Relaxed structures from a DFT study of the reaction O-H* + O-AlEt2* → (O)2AlEt* + C2H6 (later ligand exchange; following O-H* + AlEt3 → O-AlEt2* + C2H6; the grafted Al is bonded to one O and one OH of the surface) on amorphous Ta2O5 with 4.7 OH per nm²

They can include metastable forms and reference structures, such as a clean host or a free molecule. Learned potentials proposed many of the starting structures, and made any amorphous part.

A slab (AlC4H21O66Ta24), relaxed in r2SCAN+rVV10 with the first 49 atoms held:
116
Lattice="11.1278 0 0 -0.443 11.4116 0 0 0 27.5" pbc="T T F"
H 3.724 9.519 6
H 2.882 7.387 6.176
O 2.842 9.295 6.318
O 2.924 6.495 6.567
H 0.595 9.244 6.573
H 1.854 0.684 7.546
O 0.745 9.534 7.479
H 6.773 5.905 7.679
O 9.882 7.999 7.74
O 7.698 6.181 7.752
O 4.599 10.291 7.785
O 2.536 0.328 8.125
O 4.84 5.154 8.054
Ta 2.679 9.712 8.248
Ta 3.183 6.081 8.387
O 7.596 0.341 8.471
O 9.711 10.951 8.577
H 5.228 4.593 8.747
O 1.61 5.16 8.701
O 10.525 2.332 8.774
O 10.202 5.142 8.752
Ta 9.133 6.652 8.841
O 3.209 7.957 8.753
Ta 5.841 0.005 9.033
O 1.934 2.64 8.963
Ta 10.502 9.309 9.037
O 4.866 1.625 9.154
Ta 9.224 1.087 9.33
Ta 0.371 3.85 9.551
O 7.918 2.576 9.663
O 1.227 9.525 9.707
Ta 3.028 1.444 9.814
O 8.508 8.423 9.819
O 3.427 10.754 9.916
O -0.254 7.551 10.129
O 3.652 5.793 10.381
O 8.093 5.995 10.474
O 5.946 4.169 10.618
O 5.814 10.594 10.649
Ta 7.89 4.029 10.814
O 9.86 3.814 10.904
O 9.649 0.663 11.041
O 5.704 8.032 10.97
O 10.435 9.963 11.014
O 1.763 1.004 11.234
O 3.557 2.826 11.165
O 1.224 3.877 11.188
Ta 7.494 7.897 11.373
O 2.809 8.551 11.393
Ta 4.334 4.609 11.546
Ta 0.824 8.457 11.521
Ta 4.385 9.52 11.635
Ta 0.23 0.001 12.221
O 1.22 6.702 12.292
O 7.724 9.399 12.472
O 3.755 11.227 12.508
O -0.057 2.028 12.554
O 8.005 3.513 12.584
Ta 1.944 2.704 12.718
O 10.271 8.091 12.748
O 1.006 9.994 12.709
O 5.392 5.5 12.885
Ta 10.039 3.594 12.975
O 2.935 4.595 12.956
O 9.963 5.436 12.986
O 7.722 6.833 13.005
O 4.834 9.037 13.357
O 3.521 2.297 13.733
O 9.704 11.102 13.695
O 1.603 0.867 13.753
O 0.788 3.927 13.819
Ta 1.725 5.875 13.888
Ta 3.452 0.347 14.09
Ta 9.673 7.01 14.095
O 2.97 7.242 14.153
Ta 8.207 10.146 14.177
O 6.701 11.291 14.238
Ta 6.499 5.959 14.327
O 9.381 3.172 14.746
O 0.197 6.614 14.909
O 8.687 8.477 14.97
O 2.857 10.065 15.005
O 8.347 5.681 15.161
O 5.616 7.238 15.23
Ta 3.964 8.511 15.193
O 6.288 4.313 15.289
O 4.812 0.8 15.438
H 3.005 4.362 15.702
O 2.502 5.185 15.74
Ta 8.025 3.765 15.892
Ta 6.511 0.325 16.042
O 5.347 9.745 16.199
O 8.014 10.752 16.16
O 7.332 2.035 16.26
O 3.343 7.751 16.743
H 4.377 3.376 16.92
H 8.324 10.226 16.902
H 0.342 8.167 17.096
H 5.506 9.425 17.096
Al 2.76 6.144 17.329
H 0.298 5.659 17.528
O 8.606 4.215 17.618
H 5.189 5.578 17.838
H 9.254 4.868 17.905
O 6.42 0.068 17.961
C 4.246 3.638 17.977
C 0.945 6.331 18.115
C 0.357 7.749 18.106
C 4.24 5.158 18.2
H 3.316 3.169 18.313
H 5.061 3.132 18.509
H 10.46 7.793 18.496
H 6.802 0.699 18.576
H 0.958 8.43 18.713
H 0.932 5.934 19.139
H 4.236 5.361 19.278

A slab (AlC4H21O66Ta24), relaxed in r2SCAN+rVV10 with the first 49 atoms held:
116
Lattice="11.1278 0 0 -0.443 11.4116 0 0 0 27.5" pbc="T T F"
H 3.724 9.519 6
H 2.882 7.387 6.176
O 2.842 9.295 6.318
O 2.924 6.495 6.567
H 0.595 9.244 6.573
H 1.854 0.684 7.546
O 0.745 9.534 7.479
H 6.773 5.905 7.679
O 9.882 7.999 7.74
O 7.698 6.181 7.752
O 4.599 10.292 7.785
O 2.536 0.328 8.125
O 4.84 5.154 8.054
Ta 2.679 9.712 8.248
Ta 3.183 6.081 8.387
O 7.596 0.341 8.471
O 9.711 10.951 8.577
H 5.228 4.592 8.747
O 1.61 5.16 8.701
O 10.525 2.332 8.774
O 10.202 5.142 8.752
Ta 9.133 6.652 8.841
O 3.209 7.957 8.753
Ta 5.841 0.005 9.033
O 1.934 2.64 8.963
Ta 10.502 9.309 9.037
O 4.866 1.625 9.154
Ta 9.224 1.087 9.33
Ta 0.372 3.85 9.551
O 7.918 2.576 9.663
O 1.227 9.526 9.707
Ta 3.028 1.444 9.814
O 8.508 8.423 9.819
O 3.427 10.754 9.916
O -0.254 7.551 10.128
O 3.652 5.792 10.381
O 8.093 5.994 10.474
O 5.946 4.169 10.618
O 5.814 10.594 10.649
Ta 7.89 4.029 10.814
O 9.86 3.814 10.904
O 9.649 0.663 11.041
O 5.704 8.032 10.97
O 10.435 9.963 11.014
O 1.763 1.004 11.234
O 3.557 2.826 11.165
O 1.224 3.877 11.188
Ta 7.494 7.897 11.373
O 2.809 8.551 11.393
Ta 4.334 4.612 11.549
Ta 0.824 8.458 11.523
Ta 4.387 9.513 11.63
Ta 0.228 0.004 12.221
O 1.223 6.709 12.309
O 7.73 9.405 12.461
O 3.754 11.219 12.511
O -0.054 2.034 12.556
O 8.012 3.522 12.59
Ta 1.948 2.702 12.717
O 1.009 9.998 12.709
O 10.272 8.099 12.751
O 5.389 5.515 12.878
Ta 10.044 3.604 12.979
O 2.938 4.589 12.962
O 9.981 5.445 12.988
O 7.725 6.836 12.999
O 4.822 9.012 13.343
O 3.529 2.283 13.734
O 9.703 11.111 13.696
O 1.603 0.866 13.756
O 0.798 3.924 13.827
Ta 1.723 5.871 13.901
Ta 3.45 0.339 14.088
Ta 9.675 7.02 14.1
O 2.998 7.205 14.163
Ta 8.198 10.156 14.164
O 6.705 11.291 14.231
Ta 6.5 5.966 14.321
O 9.407 3.207 14.763
O 0.196 6.632 14.92
O 8.671 8.483 14.968
O 2.865 10.058 15.029
O 8.347 5.696 15.146
O 5.639 7.247 15.247
Ta 3.963 8.508 15.195
O 6.289 4.323 15.28
O 4.814 0.769 15.443
H 2.878 4.309 15.752
O 2.459 5.178 15.774
Ta 8.026 3.786 15.89
Ta 6.519 0.346 16.056
O 5.417 9.695 16.114
O 7.351 2.036 16.183
O 7.994 10.754 16.17
H 6.066 9.105 16.515
O 3.367 7.734 16.747
H 4.375 3.326 16.779
H 8.399 10.33 16.93
Al 2.864 6.116 17.346
H 0.136 4.555 17.537
O 8.489 4.233 17.636
H 5.319 5.47 17.71
C 4.306 3.565 17.847
H 0.533 7.028 17.794
O 6.343 0.173 17.951
H 9.32 4.509 18.051
C 4.37 5.08 18.104
H 3.374 3.125 18.219
H 5.123 3.012 18.325
C 1.162 6.304 18.327
C 0.391 4.994 18.509
H 5.473 10.888 18.451
H 0.973 4.238 19.044
H 10.599 5.13 19.102
H 4.423 5.255 19.186
H 1.352 6.752 19.311

A slab (AlC4H21O66Ta24), relaxed in r2SCAN+rVV10 with the first 49 atoms held:
116
Lattice="11.1278 0 0 -0.443 11.4116 0 0 0 27.5" pbc="T T F"
H 3.724 9.519 6
H 2.882 7.387 6.176
O 2.842 9.295 6.318
O 2.924 6.495 6.567
H 0.595 9.244 6.573
H 1.854 0.684 7.546
O 0.745 9.534 7.479
H 6.773 5.905 7.679
O 9.882 7.999 7.74
O 7.698 6.181 7.752
O 4.599 10.291 7.785
O 2.536 0.328 8.125
O 4.84 5.154 8.054
Ta 2.679 9.712 8.248
Ta 3.183 6.081 8.387
O 7.596 0.341 8.471
O 9.711 10.951 8.577
H 5.228 4.593 8.747
O 1.61 5.16 8.701
O 10.525 2.332 8.774
O 10.202 5.142 8.752
Ta 9.133 6.652 8.841
O 3.209 7.957 8.753
Ta 5.841 0.005 9.033
O 1.934 2.64 8.963
Ta 10.502 9.309 9.037
O 4.866 1.625 9.154
Ta 9.224 1.087 9.33
Ta 0.371 3.85 9.551
O 7.918 2.576 9.663
O 1.227 9.525 9.707
Ta 3.028 1.444 9.814
O 8.508 8.423 9.819
O 3.427 10.754 9.916
O -0.254 7.551 10.129
O 3.652 5.793 10.381
O 8.093 5.995 10.474
O 5.946 4.169 10.618
O 5.814 10.594 10.649
Ta 7.89 4.029 10.814
O 9.86 3.814 10.904
O 9.649 0.663 11.041
O 5.704 8.032 10.97
O 10.435 9.963 11.014
O 1.763 1.004 11.234
O 3.557 2.826 11.165
O 1.224 3.877 11.188
Ta 7.494 7.897 11.373
O 2.809 8.551 11.393
Ta 4.333 4.61 11.547
Ta 0.823 8.458 11.524
Ta 4.386 9.518 11.631
Ta 0.227 0.005 12.22
O 1.226 6.708 12.311
O 7.729 9.397 12.469
O 3.751 11.22 12.506
O -0.059 2.033 12.553
O 8.009 3.521 12.59
Ta 1.944 2.704 12.717
O 1.009 10 12.706
O 10.277 8.095 12.754
O 5.391 5.513 12.872
Ta 10.039 3.597 12.982
O 2.937 4.593 12.962
O 9.982 5.438 12.985
O 7.732 6.831 12.997
O 4.838 9.034 13.353
O 3.52 2.285 13.726
O 9.7 11.106 13.693
O 1.592 0.867 13.756
O 0.794 3.923 13.831
Ta 1.723 5.87 13.903
Ta 3.438 0.333 14.086
Ta 9.677 7.01 14.099
O 2.981 7.222 14.175
Ta 8.207 10.143 14.176
O 6.687 11.267 14.224
Ta 6.505 5.961 14.314
O 9.393 3.184 14.76
O 0.194 6.617 14.924
O 8.687 8.475 14.97
O 2.853 10.049 15
O 8.349 5.678 15.148
O 5.64 7.249 15.216
Ta 3.981 8.51 15.185
O 6.278 4.315 15.272
O 4.794 0.788 15.432
H 2.9 4.318 15.752
O 2.481 5.188 15.774
Ta 8.008 3.766 15.882
Ta 6.499 0.32 16.025
O 7.318 2.023 16.198
O 5.352 9.742 16.2
O 8.012 10.758 16.154
H 4.389 3.324 16.807
O 3.417 7.747 16.756
H 8.308 10.229 16.899
H 5.491 9.426 17.101
Al 2.886 6.132 17.344
H 0.089 4.68 17.456
O 8.471 4.192 17.639
H 5.331 5.474 17.728
H 0.589 7.122 17.781
O 6.42 0.084 17.948
C 4.314 3.572 17.872
H 9.282 4.565 18.016
C 4.379 5.088 18.119
H 3.381 3.134 18.242
C 1.178 6.36 18.305
H 5.129 3.023 18.36
C 0.348 5.082 18.444
H 6.798 0.727 18.553
H 0.885 4.288 18.969
H 10.552 5.251 19.024
H 4.425 5.271 19.2
H 1.374 6.776 19.301

A slab (AlC2H15O66Ta24), relaxed in r2SCAN+rVV10 with the first 49 atoms held:
108
Lattice="11.1278 0 0 -0.443 11.4116 0 0 0 27.5" pbc="T T F"
H 3.724 9.519 6
H 2.882 7.387 6.176
O 2.842 9.295 6.318
O 2.924 6.495 6.567
H 0.595 9.244 6.573
H 1.854 0.684 7.546
O 0.745 9.534 7.479
H 6.773 5.905 7.679
O 9.882 7.999 7.74
O 7.698 6.181 7.752
O 4.599 10.291 7.785
O 2.536 0.328 8.125
O 4.84 5.154 8.054
Ta 2.679 9.712 8.248
Ta 3.183 6.081 8.387
O 7.596 0.341 8.471
O 9.711 10.951 8.577
H 5.228 4.593 8.747
O 1.61 5.16 8.701
O 10.525 2.332 8.774
O 10.202 5.142 8.752
Ta 9.133 6.652 8.841
O 3.209 7.957 8.753
Ta 5.841 0.005 9.033
O 1.934 2.64 8.963
Ta 10.502 9.309 9.037
O 4.866 1.625 9.154
Ta 9.224 1.087 9.33
Ta 0.371 3.85 9.551
O 7.918 2.576 9.663
O 1.227 9.525 9.707
Ta 3.028 1.444 9.814
O 8.508 8.423 9.819
O 3.427 10.754 9.916
O -0.254 7.551 10.129
O 3.652 5.793 10.381
O 8.093 5.995 10.474
O 5.946 4.169 10.618
O 5.814 10.594 10.649
Ta 7.89 4.029 10.814
O 9.86 3.814 10.904
O 9.649 0.663 11.041
O 5.704 8.032 10.97
O 10.435 9.963 11.014
O 1.763 1.004 11.234
O 3.557 2.826 11.165
O 1.224 3.877 11.188
Ta 7.494 7.897 11.373
O 2.809 8.551 11.393
Ta 4.329 4.605 11.54
Ta 0.814 8.462 11.528
Ta 4.387 9.504 11.639
Ta 0.238 0.009 12.216
O 1.223 6.708 12.299
O -0.044 2.041 12.548
O 7.732 9.396 12.464
O 3.801 11.204 12.541
O 8.015 3.518 12.586
Ta 1.939 2.741 12.72
O 1.016 10.006 12.7
O 10.276 8.091 12.774
O 2.927 4.635 12.934
O 5.409 5.502 12.852
Ta 10.051 3.604 12.977
O 9.941 5.444 12.977
O 7.684 6.84 13.025
O 4.82 8.935 13.362
O 3.561 2.35 13.713
O 9.74 11.102 13.702
O 1.639 0.912 13.754
O 0.804 3.945 13.843
Ta 1.76 5.947 13.908
Ta 3.5 0.439 14.088
Ta 9.655 6.999 14.111
O 2.906 7.331 14.236
Ta 8.22 10.164 14.17
O 6.786 11.355 14.211
Ta 6.504 5.869 14.321
O 9.424 3.12 14.734
O 0.177 6.579 14.927
O 8.651 8.456 14.966
O 6.318 4.139 15.082
O 2.777 10.169 15.065
O 8.307 5.652 15.175
Ta 3.972 8.74 15.219
O 4.836 0.834 15.447
O 5.365 6.829 15.418
O 2.818 5.215 15.688
Ta 8.006 3.617 15.846
H 2.839 4.262 15.837
O 5.417 9.738 15.937
Ta 6.491 0.172 16.069
O 8.034 10.698 16.174
O 7.382 1.935 16.28
Al 4.053 6.18 16.618
O 3.459 7.821 16.775
H 4.701 3.156 16.94
H 8.281 10.07 16.859
O 8.532 4.183 17.569
H 8.86 5.066 17.757
C 4.424 3.573 17.913
O 6.32 0.055 17.969
H 3.347 3.421 18.037
C 4.795 5.062 18.033
H 5.888 5.166 18.047
H 5.578 10.709 18.475
H 4.917 2.955 18.669
H 4.473 5.442 19.009

A slab (AlC2H15O66Ta24), relaxed in r2SCAN+rVV10 with the first 49 atoms held:
108
Lattice="11.1278 0 0 -0.443 11.4116 0 0 0 27.5" pbc="T T F"
H 3.724 9.519 6
H 2.882 7.387 6.176
O 2.842 9.295 6.318
O 2.924 6.495 6.567
H 0.595 9.244 6.573
H 1.854 0.684 7.546
O 0.745 9.534 7.479
H 6.773 5.905 7.679
O 9.882 7.999 7.74
O 7.698 6.181 7.752
O 4.599 10.291 7.785
O 2.536 0.328 8.125
O 4.84 5.154 8.054
Ta 2.679 9.712 8.248
Ta 3.183 6.081 8.387
O 7.596 0.341 8.471
O 9.711 10.951 8.577
H 5.228 4.593 8.747
O 1.61 5.16 8.701
O 10.525 2.332 8.774
O 10.202 5.142 8.752
Ta 9.133 6.652 8.841
O 3.209 7.957 8.753
Ta 5.841 0.005 9.033
O 1.934 2.64 8.963
Ta 10.502 9.309 9.037
O 4.866 1.625 9.154
Ta 9.224 1.087 9.33
Ta 0.371 3.85 9.551
O 7.918 2.576 9.663
O 1.227 9.525 9.707
Ta 3.028 1.444 9.814
O 8.508 8.423 9.819
O 3.427 10.754 9.916
O -0.254 7.551 10.129
O 3.652 5.793 10.381
O 8.093 5.995 10.474
O 5.946 4.169 10.618
O 5.814 10.594 10.649
Ta 7.89 4.029 10.814
O 9.86 3.814 10.904
O 9.649 0.663 11.041
O 5.704 8.032 10.97
O 10.435 9.963 11.014
O 1.763 1.004 11.234
O 3.557 2.826 11.165
O 1.224 3.877 11.188
Ta 7.494 7.897 11.373
O 2.809 8.551 11.393
Ta 4.332 4.608 11.54
Ta 0.814 8.462 11.529
Ta 4.387 9.505 11.639
Ta 0.236 0.01 12.217
O 1.223 6.698 12.294
O -0.045 2.041 12.544
O 7.727 9.398 12.468
O 3.8 11.205 12.539
O 8.014 3.519 12.587
Ta 1.94 2.737 12.715
O 1.019 10.007 12.695
O 5.407 5.518 12.845
O 10.283 8.09 12.779
O 2.931 4.627 12.935
Ta 10.052 3.604 12.979
O 9.942 5.445 12.974
O 7.687 6.841 13.02
O 4.818 8.944 13.366
O 3.555 2.345 13.719
O 9.746 11.098 13.708
O 1.632 0.911 13.752
O 0.808 3.944 13.838
Ta 1.756 5.936 13.899
Ta 3.491 0.432 14.086
Ta 9.657 6.994 14.113
O 2.906 7.324 14.214
Ta 8.222 10.165 14.171
O 6.806 11.381 14.222
Ta 6.5 5.881 14.32
O 9.437 3.13 14.731
O 0.183 6.571 14.926
O 8.651 8.451 14.959
O 6.297 4.151 15.072
O 2.753 10.158 15.053
O 8.299 5.656 15.173
Ta 3.939 8.725 15.21
O 5.358 6.846 15.411
O 4.814 0.812 15.458
H 2.952 4.23 15.733
O 2.857 5.188 15.683
Ta 7.984 3.599 15.822
O 5.39 9.721 15.963
Ta 6.465 0.12 16.065
O 7.387 1.914 16.203
O 8.01 10.645 16.185
Al 4.057 6.183 16.615
O 3.41 7.806 16.752
H 8.209 9.962 16.832
O 8.471 4.113 17.573
H 5.357 4.333 17.806
H 8.666 5.021 17.822
H 6.791 6.483 17.866
O 6.384 0.157 17.971
C 4.953 5.309 18.103
H 6.878 0.714 18.574
C 6.078 6.204 18.651
H 4.24 5.087 18.906
H 5.682 7.142 19.047
H 6.644 5.72 19.452

A slab (AlC2H15O66Ta24), relaxed in r2SCAN+rVV10 with the first 49 atoms held:
108
Lattice="11.1278 0 0 -0.443 11.4116 0 0 0 27.5" pbc="T T F"
H 3.724 9.519 6
H 2.882 7.387 6.176
O 2.842 9.295 6.318
O 2.924 6.495 6.567
H 0.595 9.244 6.573
H 1.854 0.684 7.546
O 0.745 9.534 7.479
H 6.773 5.905 7.679
O 9.882 7.999 7.74
O 7.698 6.181 7.752
O 4.599 10.291 7.785
O 2.536 0.328 8.125
O 4.84 5.154 8.054
Ta 2.679 9.712 8.248
Ta 3.183 6.081 8.387
O 7.596 0.341 8.471
O 9.711 10.951 8.577
H 5.228 4.593 8.747
O 1.61 5.16 8.701
O 10.525 2.332 8.774
O 10.202 5.142 8.752
Ta 9.133 6.652 8.841
O 3.209 7.957 8.753
Ta 5.841 0.005 9.033
O 1.934 2.64 8.963
Ta 10.502 9.309 9.037
O 4.866 1.625 9.154
Ta 9.224 1.087 9.33
Ta 0.371 3.85 9.551
O 7.918 2.576 9.663
O 1.227 9.525 9.707
Ta 3.028 1.444 9.814
O 8.508 8.423 9.819
O 3.427 10.754 9.916
O -0.254 7.551 10.129
O 3.652 5.793 10.381
O 8.093 5.995 10.474
O 5.946 4.169 10.618
O 5.814 10.594 10.649
Ta 7.89 4.029 10.814
O 9.86 3.814 10.904
O 9.649 0.663 11.041
O 5.704 8.032 10.97
O 10.435 9.963 11.014
O 1.763 1.004 11.234
O 3.557 2.826 11.165
O 1.224 3.877 11.188
Ta 7.494 7.897 11.373
O 2.809 8.551 11.393
Ta 4.332 4.609 11.541
Ta 0.814 8.461 11.528
Ta 4.387 9.503 11.642
Ta 0.237 0.008 12.217
O 1.223 6.7 12.291
O -0.043 2.04 12.543
O 7.724 9.399 12.469
O 3.8 11.201 12.544
O 8.015 3.52 12.586
Ta 1.942 2.735 12.714
O 1.018 10.006 12.696
O 5.406 5.52 12.845
O 10.279 8.089 12.774
O 2.929 4.626 12.933
Ta 10.053 3.604 12.977
O 9.944 5.444 12.972
O 7.686 6.841 13.02
O 4.818 8.937 13.368
O 3.558 2.34 13.716
O 9.744 11.099 13.707
O 1.632 0.909 13.754
O 0.807 3.943 13.838
Ta 1.753 5.935 13.898
Ta 3.49 0.429 14.09
Ta 9.655 6.996 14.109
O 2.906 7.322 14.213
Ta 8.22 10.168 14.17
O 6.807 11.389 14.227
Ta 6.503 5.873 14.32
O 9.435 3.122 14.728
O 0.18 6.574 14.923
O 8.651 8.453 14.957
O 6.304 4.138 15.059
O 2.755 10.152 15.057
O 8.302 5.653 15.168
Ta 3.939 8.717 15.214
O 5.363 6.824 15.427
O 4.811 0.811 15.465
O 2.832 5.195 15.673
Ta 7.987 3.592 15.821
H 2.902 4.236 15.751
O 5.392 9.718 15.958
Ta 6.463 0.117 16.07
O 7.387 1.914 16.225
O 8.009 10.645 16.187
Al 4.055 6.165 16.615
O 3.42 7.794 16.757
H 8.211 9.959 16.83
O 8.479 4.143 17.564
H 5.117 4.139 17.703
H 8.783 5.037 17.744
O 6.378 0.146 17.974
C 4.772 5.11 18.084
H 5.669 5.593 18.49
H 6.875 0.693 18.585
H 2.86 4.365 18.85
C 3.754 4.88 19.213
H 3.421 5.824 19.65
H 4.165 4.273 20.024

A slab (AlC2H15O66Ta24), relaxed in r2SCAN+rVV10 with the first 49 atoms held:
108
Lattice="11.1278 0 0 -0.443 11.4116 0 0 0 27.5" pbc="T T F"
H 3.724 9.519 6
H 2.882 7.387 6.176
O 2.842 9.295 6.318
O 2.924 6.495 6.567
H 0.595 9.244 6.573
H 1.854 0.684 7.546
O 0.745 9.534 7.479
H 6.773 5.905 7.679
O 9.882 7.999 7.74
O 7.698 6.181 7.752
O 4.599 10.292 7.785
O 2.536 0.328 8.125
O 4.84 5.154 8.054
Ta 2.679 9.712 8.248
Ta 3.183 6.081 8.387
O 7.596 0.341 8.471
O 9.711 10.951 8.577
H 5.228 4.592 8.747
O 1.61 5.16 8.701
O 10.525 2.332 8.774
O 10.202 5.142 8.752
Ta 9.133 6.652 8.841
O 3.209 7.957 8.753
Ta 5.841 0.005 9.033
O 1.934 2.64 8.963
Ta 10.502 9.309 9.037
O 4.866 1.625 9.154
Ta 9.224 1.087 9.33
Ta 0.372 3.85 9.551
O 7.918 2.576 9.663
O 1.227 9.526 9.707
Ta 3.028 1.444 9.814
O 8.508 8.423 9.819
O 3.427 10.754 9.916
O -0.254 7.551 10.128
O 3.652 5.792 10.381
O 8.093 5.994 10.474
O 5.946 4.169 10.618
O 5.814 10.594 10.649
Ta 7.89 4.029 10.814
O 9.86 3.814 10.904
O 9.649 0.663 11.041
O 5.704 8.032 10.97
O 10.435 9.963 11.014
O 1.763 1.004 11.234
O 3.557 2.826 11.165
O 1.224 3.877 11.188
Ta 7.494 7.897 11.373
O 2.809 8.551 11.393
Ta 4.332 4.609 11.541
Ta 0.813 8.461 11.528
Ta 4.387 9.503 11.642
Ta 0.237 0.009 12.217
O 1.222 6.7 12.291
O -0.042 2.04 12.543
O 7.725 9.399 12.467
O 3.799 11.201 12.542
O 8.015 3.519 12.586
Ta 1.943 2.736 12.716
O 1.018 10.007 12.696
O 5.406 5.518 12.846
O 10.278 8.09 12.773
O 2.929 4.627 12.934
Ta 10.055 3.605 12.975
O 9.943 5.445 12.971
O 7.684 6.841 13.02
O 4.818 8.938 13.368
O 3.559 2.339 13.715
O 9.746 11.099 13.708
O 1.632 0.91 13.754
O 0.807 3.944 13.839
Ta 1.753 5.935 13.899
Ta 3.491 0.429 14.088
Ta 9.654 6.996 14.109
O 2.905 7.323 14.216
Ta 8.222 10.167 14.169
O 6.81 11.389 14.225
Ta 6.501 5.875 14.322
O 9.436 3.124 14.727
O 0.178 6.573 14.924
O 8.65 8.453 14.957
O 6.303 4.141 15.063
O 2.757 10.152 15.058
O 8.301 5.654 15.169
Ta 3.941 8.718 15.214
O 5.357 6.827 15.424
O 4.817 0.808 15.458
O 2.821 5.203 15.676
Ta 7.988 3.592 15.819
H 2.854 4.248 15.802
O 5.394 9.717 15.962
Ta 6.466 0.115 16.069
O 7.388 1.915 16.223
O 8.011 10.646 16.186
Al 4.048 6.166 16.619
O 3.424 7.798 16.761
H 8.216 9.966 16.833
H 4.725 3.137 16.977
O 8.478 4.142 17.564
H 8.804 5.029 17.739
C 4.421 3.568 17.935
O 6.377 0.151 17.974
H 3.343 3.413 18.033
C 4.786 5.059 18.043
H 5.877 5.169 18.061
H 6.85 0.729 18.576
H 4.892 2.965 18.717
H 4.454 5.449 19.012

A slab (AlC2H15O66Ta24), relaxed in r2SCAN+rVV10 with the first 49 atoms held:
108
Lattice="11.1278 0 0 -0.443 11.4116 0 0 0 27.5" pbc="T T F"
H 3.724 9.519 6
H 2.882 7.387 6.176
O 2.842 9.295 6.318
O 2.924 6.495 6.567
H 0.595 9.244 6.573
H 1.854 0.684 7.546
O 0.745 9.534 7.479
H 6.773 5.905 7.679
O 9.882 7.999 7.74
O 7.698 6.181 7.752
O 4.599 10.292 7.785
O 2.536 0.328 8.125
O 4.84 5.154 8.054
Ta 2.679 9.712 8.248
Ta 3.183 6.081 8.387
O 7.596 0.341 8.471
O 9.711 10.951 8.577
H 5.228 4.592 8.747
O 1.61 5.16 8.701
O 10.525 2.332 8.774
O 10.202 5.142 8.752
Ta 9.133 6.652 8.841
O 3.209 7.957 8.753
Ta 5.841 0.005 9.033
O 1.934 2.64 8.963
Ta 10.502 9.309 9.037
O 4.866 1.625 9.154
Ta 9.224 1.087 9.33
Ta 0.372 3.85 9.551
O 7.918 2.576 9.663
O 1.227 9.526 9.707
Ta 3.028 1.444 9.814
O 8.508 8.423 9.819
O 3.427 10.754 9.916
O -0.254 7.551 10.128
O 3.652 5.792 10.381
O 8.093 5.994 10.474
O 5.946 4.169 10.618
O 5.814 10.594 10.649
Ta 7.89 4.029 10.814
O 9.86 3.814 10.904
O 9.649 0.663 11.041
O 5.704 8.032 10.97
O 10.435 9.963 11.014
O 1.763 1.004 11.234
O 3.557 2.826 11.165
O 1.224 3.877 11.188
Ta 7.494 7.897 11.373
O 2.809 8.551 11.393
Ta 4.314 4.6 11.54
Ta 0.813 8.391 11.564
Ta 4.374 9.52 11.622
Ta -0.182 11.391 12.202
O 1.206 6.729 12.371
O 7.728 9.405 12.457
O 3.78 11.224 12.515
O -0.044 2.036 12.561
O 8.013 3.485 12.578
Ta 1.937 2.756 12.721
O 1.011 9.987 12.713
O 10.224 8.106 12.78
O 2.908 4.649 12.926
O 5.398 5.493 12.85
Ta 10.04 3.593 12.962
O 9.887 5.437 12.987
O 7.656 6.85 13.042
O 4.859 9.022 13.376
O 3.592 2.372 13.678
O 9.748 11.093 13.697
O 1.663 0.933 13.757
O 0.772 3.96 13.828
Ta 3.52 0.484 14.07
Ta 1.766 5.86 14.075
Ta 9.64 6.995 14.107
O 2.783 7.503 14.158
Ta 8.247 10.142 14.157
O 6.773 11.333 14.213
Ta 6.461 5.88 14.317
O 9.406 3.152 14.75
O 0.12 6.549 14.96
O 8.641 8.467 14.986
O 6.327 4.158 15.107
Ta 3.841 8.717 15.101
O 2.775 10.247 15.085
O 8.284 5.678 15.211
O 4.902 0.853 15.422
O 5.297 6.853 15.358
O 2.721 5.405 15.624
Ta 8.044 3.729 15.869
Ta 6.584 0.317 16.021
O 5.472 9.701 16.035
O 8.09 10.783 16.141
O 7.382 2.019 16.348
Al 3.962 6.202 16.59
O 3.505 7.908 16.756
H 8.364 10.23 16.877
H 4.723 3.215 16.978
H 5.494 9.405 16.956
O 8.596 4.229 17.604
C 4.442 3.644 17.942
H 8.993 5.065 17.859
O 5.982 11.339 17.917
C 4.77 5.145 18.017
H 5.859 5.29 18.003
H 3.37 3.469 18.056
H 6.685 0.575 18.577
H 4.95 3.069 18.724
H 4.457 5.543 18.99
